First-principles data

a free-standing (100) film of 6 cation layers cut from antipolar orthorhombic (Pbca) HfO2, indexed on a 10.0 × 5.2 × 5.0 Å cell, with 1 HCl taken up on each face per 26 Å² cell by HSE06 on r2SCAN+rVV10 geometries (remark: not checked against measurements; sensitive to the arrangement of H) → abs(E_vac(top face) − E_vac(bottom face)) 0.00 eV, ionisation potential shift relative to the clean slab (measured from the bulk valence band maximum, averaged over the two faces) 0.72 eV